Calculated properties

At the r²SCAN-L level, In$_7$AlAs$_8$ in R3m, No. 160 shows a calculated highest occupied to lowest unoccupied eigenvalue gap of 0.143 eV.
According to DFT (PBEsol), a gold atom occupying a silver lattice site (AuAg) in AgCd$_2$InSe$_4$ in I$\bar{4}$2m, No. 121 (1 in every 4 substituted) has a calculated highest occupied to lowest unoccupied eigenvalue gap of 0.000 eV.
At the RS-DDH level, a neutral hydrogen interstitial defect (H$_\text{i}$) in Rb$_2$Pt$_3$S$_4$ in Fmmm, No. 69 (calculated in a cell of 36 atoms) shows a calculated highest occupied to lowest unoccupied eigenvalue gap of 1.388 eV, a total magnetization of the cell of 1 Bohr magnetons and a largest local spin magnetic moment μ$_{spin}$ of 0.412 Bohr magnetons.
According to PBEsol0, Al substituting for Ge in CaGeTe2 in Pm (1 in 8) (remark: doubtful: the moment doesn't fit the electron count, so bands are partly filled on this k-mesh) has a calculated highest occupied to lowest unoccupied eigenvalue gap of 0.000 eV, a total magnetization of the cell of 0.750 Bohr magnetons and a largest local spin magnetic moment μ$_{spin}$ of 0.210 Bohr magnetons.
At the HSE06 hybrid DFT level, Zn substituting for In (next to 1 As and 3 Sb) in InAl2As2Sb in P3m1 (1 in 8) shows a calculated highest occupied to lowest unoccupied eigenvalue gap of 0.000 eV.
According to DD-RSH-CAM, a neutral argon interstitial defect (Ar$_\text{i}$) in Ta$_4$Ni$_5$Sn$_5$ in I$\bar{4}$, No. 82 (calculated in a cell of 28 atoms) has a calculated highest occupied to lowest unoccupied eigenvalue gap of 0.177 eV.
At the rev-vdW-DF2 level, In7As5Sb2 in I-4m2 shows a calculated highest occupied to lowest unoccupied eigenvalue gap of 0.000 eV.
According to r²SCAN+D3(BJ)-ATM, a neutral titanium monovacancy (VTi) in In$_2$TiO$_5$ (indium titanate) in Cmcm, No. 63 (calculated in a cell of 32 atoms) has a calculated highest occupied to lowest unoccupied eigenvalue gap of 0.718 eV.
At the DFT (PBEsol) level, a neutral arsenic monovacancy (VAs) (site 3 of 4) in In$_2$GaAs$_2$Sb in P1, No. 1 (calculated in a cell of 36 atoms) shows a calculated highest occupied to lowest unoccupied eigenvalue gap of 0.000 eV.
At the MGGAC level, a chlorine atom occupying a carbon lattice site (ClC) (2-fold site) in Mg$_2$C$_3$ (magnesium sesquicarbide) in P2$_1$/c, No. 14 (1 in every 18 substituted) shows a calculated highest occupied to lowest unoccupied eigenvalue gap of 0.666 eV.
At the HSE06 hybrid DFT level, PbCo$_2$F$_6$ in P$\bar{3}$1m, No. 162 shows a calculated highest occupied to lowest unoccupied eigenvalue gap of 4.718 eV and a largest local spin magnetic moment μ$_{spin}$ of 2.771 Bohr magnetons.
At the HSE06 hybrid DFT level, a neutral zinc-on-antimony antisite (ZnSb) in CsTlZn$_2$Sb$_2$ in P$\bar{3}$m1, No. 164 (calculated in a cell of 24 atoms) (remark: doubtful: the moment doesn't fit the electron count, so bands are partly filled on this k-mesh) shows a calculated highest occupied to lowest unoccupied eigenvalue gap of 0.000 eV, a total magnetization of the cell of 1.497 Bohr magnetons and a largest local spin magnetic moment μ$_{spin}$ of 0.124 Bohr magnetons.
At the PBEsol+U level, a zinc atom occupying a lead lattice site (ZnPb) in scrutinyite (lead dioxide) (1 in every 8 substituted) shows a calculated highest occupied to lowest unoccupied eigenvalue gap of 0.000 eV.
According to rVV10, a bromine atom occupying a selenium lattice site (BrSe) (site 3 of 4) in In$_3$GaSe$_4$ in R3m, No. 160 (1 in every 16 substituted) has a calculated highest occupied to lowest unoccupied eigenvalue gap of 0.000 eV.
According to DD-r²SCANH, a neutral fluorine monovacancy (VF) in CsAgZrF$_6$ in P312, No. 149 (calculated in a cell of 54 atoms) has a calculated highest occupied to lowest unoccupied eigenvalue gap of 4.572 eV, a total magnetization of the cell of 1 Bohr magnetons and a largest local spin magnetic moment μ$_{spin}$ of 0.127 Bohr magnetons.
At the LAK level, an arsenic atom occupying a tellurium lattice site (AsTe) (site 1 of 2) in InSbTe$_2$ in R3m, No. 160 (1 in every 14 substituted) shows a calculated highest occupied to lowest unoccupied eigenvalue gap of 0.000 eV.
At the HISS level, a germanium atom occupying a boron lattice site (GeB) in SrB$_2$PtO$_6$ in R$\bar{3}$, No. 148 (25% Ge-doped) shows a calculated highest occupied to lowest unoccupied eigenvalue gap of 2.449 eV, a total magnetization of the cell of 1 Bohr magnetons and a largest local spin magnetic moment μ$_{spin}$ of 0.176 Bohr magnetons.
At the DFT-LDA level, a neutral Cr vacancy in CrGa3 in P42/mnm (32-atom cell) shows a calculated highest occupied to lowest unoccupied eigenvalue gap of 0.000 eV.
According to DFT (PBEsol), B substituting for Si (site 2 of 11) in SnSi15 in Pmm2 (1 in 30) has a calculated highest occupied to lowest unoccupied eigenvalue gap of 0.000 eV.
According to r²SCAN+D3(BJ), a sulfur atom occupying a chlorine lattice site (SCl) in rhombohedral yttrium oxychloride (1 in every 8 substituted) (remark: doubtful) has a calculated highest occupied to lowest unoccupied eigenvalue gap of 0.635 eV.
At the vdW-DF-cx level, Hf$_2$Se$_3$Te in P2/m, No. 10 shows a calculated highest occupied to lowest unoccupied eigenvalue gap of 0.000 eV.
According to HSE06 hybrid DFT, a lead atom occupying a silver lattice site (PbAg) in AgInSe$_2$ (silver indium selenide) in R$\bar{3}$m, No. 166 (25% Pb-doped) has a calculated highest occupied to lowest unoccupied eigenvalue gap of 0.000 eV.
At the RS-DDH level, a neutral O vacancy (3-fold site) in ScAgCr2O8 in I-4m2 (36-atom cell) shows a calculated highest occupied to lowest unoccupied eigenvalue gap of 1.149 eV, a total magnetization of the cell of 2 Bohr magnetons and a largest local spin magnetic moment μ$_{spin}$ of 1.206 Bohr magnetons.
At the HSE06 hybrid DFT level, a neutral indium-on-magnesium antisite (InMg) in MgInBi in F$\bar{4}$3m, No. 216 (calculated in a cell of 24 atoms) shows a calculated highest occupied to lowest unoccupied eigenvalue gap of 0.000 eV.